Calculations on BiCuTe₂ in P3m1 with DFT (LDA) (remark: doubtful) yield an average v_F of 4.033 10⁵ m/s.
With DFT-PBE, we obtain for TiS in P-6m2 (+1% strain applied along the [0001] axis) an average v_F of 2.148 10⁵ m/s, an E_strain of 0.991 meV atom⁻¹ and an applied uniaxial stress (σ > 0 for tension) of 2.668 GPa.
With DFT (LDA), we obtain for CuI in Fm-3m an average v_F of 4.116 10⁵ m/s and a ΔE (vs. P-3m1 phase) of 171.1 meV atom⁻¹.
Calculations on Au₂Ba in P6/mmm with PBE+D3(BJ) yield an average v_F of 7.121 10⁵ m/s.